| crystal | symmetry | system | functional | remark | result |
|---|---|---|---|---|---|
| polar orthorhombic (Pca21) HfO2 with Sc on 3.12% of the cation sites and P on 3.12% of the cation sites | - | stress-free, one quasi-random Hf30ScPO64 cell | DFT-r2SCAN | not checked against measurements | mean electronic dielectric constant 4.64 |
| gallium antimonide-I | - | Sb-site Si, charge -1, Td symmetry, local vibrational mode: the only one, 3-fold degenerate | PBEsol at r²SCAN's lattice | - | ω_harm (64-site cell, 1 k-point) 349 1/cm |
| wurtzite gallium nitride | P63mc, hexagonal | complex of Ga-site In and a missing Ga atom, net spin 1 μB at charge -2 and 0 μB at charge -3 | HISS | such values missed their lab check | relaxation energy in charge state -2, from the equilibrium geometry of charge state -3 0.66 eV; S (q = -2, from the q = -3 geometry) 15; effective phonon energy at charge -2, -2/-3 configuration coordinate 38 meV; relaxation energy in charge state -3, from the equilibrium geometry of charge state -2 0.70 eV; S (q = -3, from the q = -2 geometry) 15; effective phonon energy at charge -3, -2/-3 configuration coordinate 41 meV |
| bare wurtzite ZnO(10-10) | - | ordered monolayer of the carboxylic acid C11H5F17O2 (R-COOH → RCOO* + H*, R = 1H,1H,2H,2H-perfluorodecyl, H* on a surface anion), 1.99 molecules per nm², 1 per cell | rev-vdW-DF2 | - | number of tail bonds in the gauche conformation 0 per cell; mean molecule–substrate bond count 2 per molecule; average O–Zn bond length (molecule–surface) 2.01 Å |
| beta-Si3N4 | P63/m | interstitial Rh, charge +2, spin 1/2, about Ci symmetry, nucleus: N with 3 Si at 1.78 to 1.80 Å and 1 Rh at 2.29 Å, 2.29 Å from the atom with the most spin, mean of 2 alike, the lower in isotropic coupling's size of 2 such | PBEsol on HSE06 geometries | the sign means little, as η is near 1 | CQ(¹⁴N) -0.67 MHz |
| layered hexagonal (held flat) AlN with P on 2.08% of the anion sites | - | stress-free, Al48PN47 cell | DFT-PBEsol | not checked against measurements | a-axis lattice parameter 3.315 Å; c lattice parameter 4.185 Å |
| indium zinc oxide (amorphous, 1 In per 3 Zn) | - | O atom (neighbours Zn at 1.99 Å (which has 3 O), Zn at 2.06 Å (4 O), In at 2.12 Å (5 O), In at 2.19 Å (6 O); 2.0 Å from the defect) at an O vacancy (charge 0; the missing O was bonded to 3 In and 1 Zn; nearest metals In at 1.8 Å, In at 2.0 Å, Zn at 2.5 Å, In at 2.7 Å and In at 3.5 Å) | HSE06 ΔSCF on r²SCAN geometries | not checked against measurements; a learned potential made the glass; it may ionize in a larger cell | ΔEB(O 1s) with respect to the pristine-film O average 0.17 eV |
| Si0.5Ge0.5(100)-(2×1):H (one H per dimer atom) | - | etch step (*Ge)(*Si)(*SiH)GeF + HF(g) + H2O(g) → (*Ge)(*SiH)GeF2 + *SiH + H2O(g) (HF breaking the Ge-Si back bond, with H2O as the proton's relay), at the Ge that starts bonded to F at 1.77, Si at 2.40, Si at 2.47 and Ge at 2.44 Å, whose 2.40 Å bond breaks, 1.22 nm² cell | r²SCAN+rVV10 | one random arrangement of the alloy | lower limit of the transition-state imaginary vibrational frequency 795 1/cm |
| elementary step HCOOH* ⟶ COOH* + H* on a Ru(0001) surface precovered with hexafluoroacetylacetonate at 1.3 nm⁻² | - | 1.59 nm² cell, hfac: hexafluoroacetylacetonate | harmonic transition-state theory on rev-vdW-DF2 | this method missed its lab check on clean surfaces' barriers | log10 of the site-normalized backward rate constant in s⁻¹ at unit coverages, 300 °C 4.9 |
| Si DB with three O nearest neighbours near the Si(001)/SiO2 interface (model #3) | - | 3.6 Å into the amorphous SiO2 from interface 2, total charge 0, reaction: Si-H + H2O → Si-OH + H2 | DFT-HSE06 | one path at one site in one model; an end point may not be fully relaxed; not checked against measurements | activation barrier in the forward direction 1.55 eV; reverse barrier 2.17 eV; reaction energy -0.61 eV |
| initially bare Al(100), then modified (added Cl: 6.3 per nm²) | - | recoil ejection of AlCl2 from the surface, kick along the outward normal to the group AlCl2 as a whole, which has 2 Al-Cl bonds to the surface and whose Al lies 1.81 Å below the highest atom, 1.27 nm² cell at 0 K, one trajectory after a recoil of 2.807 eV | r²SCAN molecular dynamics | - | increase in potential energy at t = 23.28 fs 0.52 eV; increase in potential energy at t = 50.49 fs 1.02 eV; increase in potential energy at t = 97.24 fs 1.33 eV; increase in potential energy at t = 186.84 fs 1.56 eV; increase in potential energy at t = 330.98 fs 1.60 eV |
| CH3 adsorbed on Si-terminated tetragonal WSi2(112) precovered with 4.8 CH3 per nm² | - | 1.24 nm² cell | optB88-vdW//rev-vdW-DF2 | the same calculation in rev-vdW-DF2 missed its lab check on clean surfaces | ΔE_ads (negative for stable adsorption) -1.61 eV; shift in adsorption energy vs. the clean surface (positive if weaker) 1.27 eV |
| hexagonal lanthanum oxide | - | complex of La-site Hf and H in an interstitial position, charge 0, on the O site with 4 La at 2.37 to 2.45 Å, atom: Hf with 6 O at 2.09 to 2.18 Å, part of the defect | PBEsol ΔSCF on r²SCAN geometries | such values missed their lab check, which had only other elements; the frozen core may make Hf's shifts 10 to 20% too large | Hf 4f core-level binding energy shift relative to substitutional Hf on the La site in charge state +1 -0.12 eV |
| HI* decomposition into H* + I* on aluminum/scandium-terminated Al3Sc(111) with 6.0 I per nm² already adsorbed | - | 1.16 nm² cell | optB88-vdW//rev-vdW-DF2 | not checked against measurements | reaction energy relative to isolated adsorbed species, without coadsorbate interactions -1.13 eV |
| the aqueous cleavage of the Ti-O bond of TiF3-OTi(OH)3 (a cluster model of TiO2) by acid hydrolysis with H3O⁺ | - | 3 further explicit waters, etchant at 1 mol/L, hydrolysis | LC-ωPBE-D3(BJ)/SMD//B3LYP-D4 | this method missed its lab check; the change with temperature is unreliable; the metal has fewer neighbors than in many solids, so may react far more easily than its film; the metal may hold too few waters; ωB97M-V's barriers on metals are below measured ones; forms with a further bridge, which can be much lower, were left out | log10 of the Eyring rate constant per bond (s⁻¹) at 80 °C and 1 M etchant 6.4; log10 of the Eyring rate constant per bond (s⁻¹) at 160 °C and 1 M etchant 7.7 |
| MgO (magnesium oxide) | Fm-3m, cubic | complex of O-site N and Mg-site Ti, charge +2, spin 1/2, about C2v symmetry, nucleus: O with 6 Mg at 2.09 to 2.16 Å, 2.91 Å from the atom with the most spin, mean of 2 alike | DD-PBE0 on HSE06 geometries | - | a_iso(¹⁷O) -11.5 MHz; anisotropic ¹⁷O hyperfine coupling constant b (A∥ = a + 2b) -8.45 MHz; ¹⁷O quadrupolar coupling constant CQ -0.91 MHz; N↑ − N↓ in the atom's Voronoi cell 0.047 electrons |
| elementary step Ti(CH3)Cl3* + AlI2* → Ti(CH3)Cl2* + AlClI2* on Al-terminated Al3Ti(110) | - | - | r²SCAN+rVV10//rev-vdW-DF2 | the same calculation in rev-vdW-DF2 missed its lab check; may include the slab's own magnetism | reaction barrier referenced to the separately adsorbed reactants 0.41 eV |
| indium zinc oxide (amorphous, 1 In per 1 Zn) | - | Zn atom (bonded to 4 O; to 5 O without the defect; 2.08 Å from the defect) at an O vacancy (charge +2; the missing O was bonded to 2 In and 2 Zn; nearest metals Zn at 2.1 Å, Zn at 2.2 Å, In at 2.3 Å, In at 2.8 Å and In at 3.3 Å) | DFT-r2SCAN | not checked against measurements; a learned potential made the glass; without the cell's charged background, about 0.2 eV higher per unit of positive charge; with the core hole its sign may differ | initial-state Zn 1s core-level binding energy shift relative to the Zn average in the defect-free film 0.42 eV; Zn 1s binding energy shift without final-state effects, relative to the same atom in the absence of the defect 0.57 eV |
| pristine Ir(111) | - | recoil ejection of Ir from the surface, kick along the outward normal to the Ir atom, which has 9 Ir-Ir bonds to the surface and is outermost, 0.76 nm² cell at 0 K, one trajectory after a recoil of 9.783 eV | r²SCAN molecular dynamics | - | displacement of Ir along the outward surface normal after 16.89 fs 0.52 Å; displacement of Ir along the outward surface normal after 35.63 fs 1.06 Å; displacement of Ir along the outward surface normal after 52.81 fs 1.50 Å; displacement of Ir along the outward surface normal after 76.56 fs 2.03 Å; displacement of Ir along the outward surface normal after 106.38 fs 2.56 Å; displacement of Ir along the outward surface normal after 142.19 fs 3.04 Å |
| gas-phase dissociation BCl2(hmds)⁻ → BCl(hmds) + Cl⁻ | - | hmds: bis(trimethylsilyl)amido | ωB97M-V//ωB97X-D3(BJ) | not checked against measurements; the ion is at best metastable; a dipole-bound anion wouldn't show in this basis | reaction energy for dissociation at 0 K 1.41 eV |
| bare Ag(111) surface | - | surface Ag atom (bonded to 9 Ag, and to Cl of the adsorbate; level with the adsorbate-free surface's top heavy atom; one of 7 alike) beside the adsorbed product of the step MoCl5 → MoCl4* + Cl*, coverage 0.87 per nm² | r²SCAN+rVV10 | may be in another magnetic state; the product may have lower forms | shortest Ag-Ag bond distance 2.82 Å; longest Ag–Ag bond 3.02 Å; interatomic distance of the Ag-Cl bond (substrate to adsorbate) 2.60 Å |
| amorphous Ga-Zn oxide (Ga:Zn = 5:1) | - | O atom (bonded to 2 Ga and 1 Zn; 3.36 Å from the defect) at an O vacancy holding two H (charge +2; as one H on metal and a hydroxyl; the missing O was bonded to 2 Ga and 1 Zn; nearest metals Ga at 1.8 Å, Ga at 2.1 Å, Zn at 2.5 Å, Ga at 2.9 Å and Ga at 3.1 Å) | DFT-r2SCAN | not checked against measurements; a learned potential made the glass; without the cell's charged background, about 0.2 eV higher per unit of positive charge; with the core hole its sign may differ | initial-state O 1s core-level binding energy shift relative to the O average in the defect-free film -0.05 eV; O 1s binding energy shift without final-state effects, relative to the same atom in the absence of the defect 0.11 eV |
| grain-boundary Al in bcc W, S3 (111)[1-10] symmetric tilt boundary | - | substituting for W 2.0 Å from the boundary plane, one solute atom per 0.70 nm² | DFT-r2SCAN | this method missed its lab check | segregation energy relative to a substitutional site in bulk W (negative = favorable segregation) -0.27 eV |
| vacuum-separated Hf0.5Zr0.5O2 (011) slab containing 8 cation layers and constructed from the monoclinic structure (space group P21/c) | - | Hf and Zr in alternate planes, with 1 HF taken up on each face per 38 Å² cell | r²SCAN+rVV10 | not checked against measurements; sensitive to the arrangement of H | mean bond length of F bound to 1 cation (at the face with the lower vacuum level) 1.92 Å; mean Bader charge of F bound to 1 cation (at the face with the lower vacuum level) -0.72 e; ⟨M–O⟩ bond length of 3-coordinated O at the lower-vacuum-level termination 2.11 Å; mean net Bader charge of O with 3 nearest-neighbor cations at the face with the lower E_vac -1.31 e; average bond length of OH bonded to 2 cations on the surface with the lower vacuum level 2.17 Å; mean Bader charge on OH coordinated to 2 cations on the lower-vacuum-level side -0.68 e |
| an extra Sr atom in amorphous sp²-bonded BN | - | charge 0, mean over cells' lowest sites | PBEsol on r²SCAN geometries | not checked against measurements; the glass is a bond-switching model; charge or spin leaves the guest in some cells; the glass settled further in some cells | solution energy with bulk strontium as the reference state -2.45 eV; solution energy relative to a free strontium atom -4.26 eV |
| C_O in the Mo(110)/m-HfO2(010)/Mo(110) stack | - | 9.8 Å from the electrode's outer plane at interface 1, in the monoclinic HfO2, at a site bonded to 3 Hf, 9.4×10¹³ per cm² | DFT-r2SCAN | one site in one model; a lone defect's would differ; not checked against measurements | defect formation energy at the Fermi energy of the electrode relative to graphite and O2 molecules 7.93 eV |
| pre-reaction complex of the gas-phase ligand exchange Nb(CH3)F4 + Al(CH3)3 → Nb(CH3)2F3 + Al(CH3)2F | - | singlet | ωB97X-D3(BJ) | - | r(Nb–F) of the scissile bond 1.95 Å; Nb-F MBO (bond broken on reaction) 0.62; r(Al–C) of the scissile bond 1.98 Å; Al-C MBO (bond broken on reaction) 1.02; Nb–C distance (bond formed in the reaction) 3.71 Å; bond order (Mayer) of the Nb–C bond formed on going from reactants to products 0.04 |
| amorphous Ga-Zn oxide (Ga:Zn = 2:1) | - | O atom (of a hydroxyl; neighbours Ga at 1.92 Å (which has 4 O), Zn at 2.05 Å (3 O), Zn at 2.28 Å (5 O); H at 1.008 Å; 1.01 Å from the defect) at interstitial H (charge -1; as a hydroxyl; nearest metals Ga at 2.3 Å, Zn at 2.4 Å, Ga at 2.5 Å, Ga at 2.5 Å and Zn at 2.7 Å) | HSE06 on r²SCAN geometries | such values missed their lab check; a learned potential made the glass; metals trap two of the electrons; includes a lasting rearrangement of the glass; the sign means little, as η is near 1 | ¹⁷O C_Q 3.68 MHz; electric field gradient asymmetry parameter 0.94 |
| cubic BN (F-43m) with Si on 3.12% of the N sites (2.7×10²¹ cm⁻³) | - | periodic array of neutral dopants, at the undoped r2SCAN lattice, site symmetry 3m, no spin-orbit coupling | HSE06 on r²SCAN geometries | not checked against measurements; another form is close in energy, and other methods may prefer it | shift on doping of the fourth-lowest level into which the valence band edge splits (majority spin) 1.669 eV; spectral weight of the fourth-lowest level into which the valence band edge splits (majority spin) 16 % |
| aqueous oxidation of the Si-B bond of SiH2(OH)-BH3⁻ (a cluster model of boron-doped silicon) by H2O2 with NH3 | - | 3 further explicit waters, etchant at 1 mol/L, its parts already together, one-step oxidation | DLPNO-CCSD(T)/CBS//B3LYP-D4 plus ωB97M-V/SMD solvation | this method missed its lab check | effective activation Gibbs energy at 25 °C (maximum rise above the lowest preceding minimum, reactants included) 99.0 kJ mol⁻¹; log10 of the reaction rate per bond in 1/s from the Eyring equation at 25 °C with the preassociated etchant complex at 1 M -4.6 |
| h-boron nitride | - | complex of N-site O and B-site Si, at the measured lattice, charge +1, spin 1/2, about Cs symmetry, nucleus: N with 3 B at 1.45 to 1.46 Å, 2.91 Å from the atom with the most spin | DD-PBE0 on HSE06 geometries | - | ¹⁴N isotropic hyperfine coupling constant 17.1 MHz; dipolar hyperfine coupling T of ¹⁴N (A∥ = A_iso + 2T) 5.17 MHz; CQ(¹⁴N) 0.09 MHz; N↑ − N↓ in the atom's Voronoi cell 0.103 electrons |
| Zn+Hf co-substituted Al0.75Sc0.25N in the zinc blende structure (cation site fractions: Zn 2.08%, Hf 2.08%) | - | stress-free, one quasi-random Al34Sc12HfZnN48 cell | r²SCAN+rVV10 | not checked against measurements | energy referenced to the wurtzite polymorph 106.0 meV per formula unit |